First-principles data

We ran optB86b-vdW on monoclinic Mo3WC4 in Cm (remark: doubtful: it includes the strain energy of another functional's geometry) and found that its energy of mixing from WC and MoC in the Cmcm structure is -4.130 meV/atom.